With transition-state theory on ωB97M-V//r²SCAN+rVV10, we obtain for the reaction APTES → C9H22NO3Si* + H* (by N-H scission, opening one of the surface's Si-N bonds; APTES = (3-aminopropyl)triethoxysilane) on NH$_2$/NH-terminated amorphous Si$_3$N$_4$ (4.3 NH$_2$/nm², 4.3 NH/nm²) (at a gas pressure of 10 Pa, in a 1.16 nm² simulation cell) (remark: r2SCAN+rVV10 missed its lab check on sticking probabilities; crowded by its periodic images; its edge-sharing tetrahedra may be unusually reactive; one patch of a glass that a learned potential made; the slab has a lower form) an Arrhenius activation energy for reaction from the adsorbed state (250 °C) of 1.39 eV, a log10 of the forward rate constant from the adsorbed state (s⁻¹) at 250 °C of 0.5, a log10 of the rate constant of the reverse reaction in s⁻¹ at 250 °C of 0.9 and a log₁₀ of the forward reaction rate per surface site (s⁻¹) at 250 °C, back reaction ignored of -3.4.
Calculations on the reaction O-H* + MoO2Cl2 → O-MoO2Cl* + HCl at a full inhibitor layer of acetylacetone (enol) (bound by Hacac + OH* → C5H7O2* + H2O; 0.7 per nm²) on methylated amorphous SiO2 (a model of SiOCH), with 2.8 Si-CH3 and 1.4 OH per nm² (1.45 nm² cell, gas at 10 Pa) with transition-state theory on rev-vdW-DF2//r²SCAN+rVV10 (remark: not checked against measurements; one patch of a glass that a learned potential made; the slab may have a lower form; with estimated vibrations) yield an Arrhenius activation energy for reaction from the adsorbed state (400 °C) of 1.81 eV, a log10 of the forward rate constant from the adsorbed state (s⁻¹) at 400 °C of -1.2, a log10 of the rate constant of the reverse reaction in s⁻¹ at 400 °C of 5.3 and a log10 of the reaction probability per surface collision at 400 °C of -15.7.
Calculations on the reaction Hf(OtBu)4 → C16H35HfO4* + H* (by C-H scission; Hf(OtBu)4 = tetrakis(tert-butoxo)hafnium) at a full inhibitor layer of trimethoxy(propyl)silane (bound by Si(nPr)(OMe)3 → SiC6H15O3* + ½ H2; 1.9 per nm²) on clean Ru(0001) surface (at a gas pressure of 10 Pa, in a 1.57 nm² simulation cell) with transition-state theory on optB88-vdW//r²SCAN+rVV10 (remark: not checked against measurements; an unconfirmed saddle; the inhibitors move aside, over an unknown barrier; with estimated vibrations) yield an Arrhenius activation energy for reaction from the adsorbed state (250 °C) of 1.33 eV, a log10 of the forward rate constant from the adsorbed state (s⁻¹) at 250 °C of -1.4, a log10 of the rate constant of the reverse reaction in s⁻¹ at 250 °C of 7.6 and a log10 of the reaction probability per surface collision at 250 °C of -10.5.
With transition-state theory on r²SCAN+rVV10, we obtain for the reaction OH* + Hacac → acac* + H2O (Hacac = acetylacetone (enol)) on a-Al$_2$O$_3$ with an OH site density of 7.2 sites/nm² (at a gas pressure of 10 Pa, in a 1.11 nm² simulation cell) (remark: this method missed its lab check on sticking probabilities; one patch of a glass that a learned potential made; the slab has a lower form) an Arrhenius activation energy for reaction from the adsorbed state (250 °C) of 0.60 eV, a log10 A (s⁻¹), reaction from the adsorbed state, 250 °C of 13.1, a log10 of the forward rate constant from the adsorbed state (s⁻¹) at 250 °C of 7.3 and a log10 of the reaction probability per surface collision at 250 °C of -0.3.
Calculations on the reaction Mo(NtBu)2(NMe2)2 → Mo(NtBu)2(NMe2)* + NMe2* (Mo(NtBu)2(NMe2)2 = bis(tert-butylimido)bis(dimethylamido)molybdenum) at a full inhibitor layer of acetic acid (bound by AcOH → C2H3O2* + ½ H2; 5.6 per nm²), less one molecule per cell, on bare (100) face of TiN (at a gas pressure of 10 Pa, in a 1.78 nm² simulation cell) with transition-state theory on optB88-vdW//r²SCAN+rVV10 (remark: not checked against measurements; a structure isn't fully relaxed; from a constrained structure, not a true saddle; with estimated vibrations) yield an Arrhenius activation energy for reaction from the adsorbed state (250 °C) of 2.06 eV, a log10 of the forward rate constant from the adsorbed state (s⁻¹) at 250 °C of -11.3, a log10 of the rate constant of the reverse reaction in s⁻¹ at 250 °C of 3.3 and a log₁₀ of the forward reaction rate per surface site (s⁻¹) at 250 °C, back reaction ignored of -14.6.
With transition-state theory on optB88-vdW//r²SCAN+rVV10, we obtain for the reaction Ru(EtCp)2 → C14H17Ru* + H* (by C-H scission; Ru(EtCp)2 = bis(ethylcyclopentadienyl)ruthenium) at a full inhibitor layer of butanal (bound by butanal → C4H7O* + ½ H2; 4.0 per nm²), less one molecule per cell, on clean W(110) surface (at a gas pressure of 10 Pa, in a 1.48 nm² simulation cell) (remark: not checked against measurements; with estimated vibrations) an Arrhenius activation energy for reaction from the adsorbed state (250 °C) of 0.54 eV, a log10 of the forward rate constant from the adsorbed state (s⁻¹) at 250 °C of 7.4, a log10 of the rate constant of the reverse reaction in s⁻¹ at 250 °C of 5.8 and a log10 of the reaction probability per surface collision at 250 °C of -1.3.
With transition-state theory on optB88-vdW//r²SCAN+rVV10, we obtain for the reaction HCOOH → O2CH* + H* (by O-H scission) on clean Cu(111) surface (at a gas pressure of 10 Pa, in a 0.88 nm² simulation cell) (remark: r2SCAN+rVV10 missed its lab check on sticking probabilities) an Arrhenius activation energy for reaction from the adsorbed state (250 °C) of 0.47 eV, a log10 of the forward rate constant from the adsorbed state (s⁻¹) at 250 °C of 8.3, a log10 of the rate constant of the reverse reaction in s⁻¹ at 250 °C of 5.0 and a log10 of the reaction probability per surface collision at 250 °C of -4.1.
Calculations on the reaction Mo(MeCp)(CO)2(NO) → O* + C8H7MoNO2* (Mo(MeCp)(CO)2(NO) = dicarbonyl(methylcyclopentadienyl)(nitrosyl)molybdenum) on clean Mo(110) surface (at a gas pressure of 10 Pa, in a 1.12 nm² simulation cell) with transition-state theory on r²SCAN+rVV10 (remark: this method missed its lab check on sticking probabilities; the adsorbed molecule has a nearly broken bond) yield an Arrhenius activation energy for reaction from the adsorbed state (250 °C) of 0.03 eV, a log10 A (s⁻¹), reaction from the adsorbed state, 250 °C of 13.2 and a log10 of the forward rate constant from the adsorbed state (s⁻¹) at 250 °C of 12.9.